Computed values

Calculations on GaAlN2 (space group P3m1, #156) (+0.8% equibiaxial strain in (0001)) with HSE06@PBE yield a calculated E_gap of 3.88 eV.